Crystal; Method; Enthalpy of mixing ΔH_mix with respect to pure Fd3̄m carbon and Fd3̄m germanium [meV atom⁻¹]
zinc-blende GeC; AM05; 417.3